{"formula": "Y6Au5Sn", "sg": "Cmmm", "xc": "PBEsol", "elastic Debye temperature θ_D [K]": 203.0}
{"formula": "Cs2SnHg2Te4", "sg": "C2/m", "xc": "PBEsol", "elastic Debye temperature θ_D [K]": 133.6}
{"formula": "Au2BaSiS2Se2", "sg": "P21212, #18", "xc": "MACE-MPA-0 (machine-learned potential)", "elastic Debye temperature θ_D [K]": 106.4}
{"formula": "ordered CuInSe0.5S1.5", "sg": "C2, #5", "xc": "r2SCAN", "elastic Debye temperature θ_D [K]": 272.8}
{"formula": "MgCd2SSe2", "sg": "Imm2", "xc": "PBEsol", "elastic Debye temperature θ_D [K]": 209.2}
{"formula": "TiRb2Br2Cl4", "sg": "I4/mmm, #139", "xc": "HSE06", "elastic Debye temperature θ_D [K]": 143.1}
{"formula": "IrCo2Fe13", "sg": "P4/mmm, #123", "xc": "PET-OMat-S (machine-learned potential)", "elastic Debye temperature θ_D [K]": 452.0}
{"formula": "Sc4SbTeSe2", "sg": "P2/m, #10", "xc": "HSE06", "elastic Debye temperature θ_D [K]": 341.2}
{"formula": "Cu7Ag2", "sg": "Immm, #71", "xc": "PBEsol", "elastic Debye temperature θ_D [K]": 280.9}
{"formula": "Mg2La4HgSn", "sg": "Pmmm", "xc": "PBEsol", "elastic Debye temperature θ_D [K]": 187.0}
{"formula": "Ti2CaO4", "sg": "Cmcm, #63", "xc": "GFN1-xTB (tight binding)", "elastic Debye temperature θ_D [K]": 731.5}
{"formula": "InAu2SbBi2", "sg": "Cm, #8", "xc": "PBEsol", "elastic Debye temperature θ_D [K]": 106.9}
{"formula": "NbW4", "sg": "C2/m", "xc": "PBEsol", "elastic Debye temperature θ_D [K]": 374.7}
{"formula": "Pd2Cr5V", "sg": "P-4m2, #115", "xc": "r2SCAN", "elastic Debye temperature θ_D [K]": 404.4}
{"formula": "In2RbCsAs2O", "sg": "Cm, #8", "xc": "PBEsol", "elastic Debye temperature θ_D [K]": 195.9}
{"formula": "Ag3Sc3Te2Se4", "sg": "C2/m, #12", "xc": "PBEsol", "elastic Debye temperature θ_D [K]": 232.2}
{"formula": "Ni2CoRu3", "sg": "Cm, #8", "xc": "PBEsol", "elastic Debye temperature θ_D [K]": 549.4}
{"formula": "SnNi2Sb", "sg": "Pbcm, #57", "xc": "PBEsol", "elastic Debye temperature θ_D [K]": 339.4}
{"formula": "Ti4SiC2", "sg": "Cmcm, #63", "xc": "PET-OMAD-S (machine-learned potential)", "elastic Debye temperature θ_D [K]": 688.6}
{"formula": "ordered AgTa0.75Nb0.25O3", "sg": "Im-3m, #229", "xc": "SevenNet-l3i5 (machine-learned potential)", "elastic Debye temperature θ_D [K]": 449.6}
{"formula": "ordered Al2Sn0.5Si0.5Se", "sg": "I-4, #82", "xc": "HSE06", "elastic Debye temperature θ_D [K]": 343.5}
{"formula": "Ga3IrScY2Ge2", "sg": "Amm2, #38", "xc": "r2SCAN", "elastic Debye temperature θ_D [K]": 371.6}
{"formula": "AgSi2Bi3", "sg": "Cc, #9", "xc": "PET-OMAD-S (machine-learned potential)", "elastic Debye temperature θ_D [K]": 139.9}
{"formula": "Rh2MnSc", "sg": "Fm-3m, #225", "xc": "r2SCAN", "elastic Debye temperature θ_D [K]": 390.0}